formula; space group; system; method; mean tensile surface stress (τ_11 + τ_22)/2 [N/m]
NdOs4B4; P42/n; (100) surface, ending in B over B and Os; r2SCAN; 0.1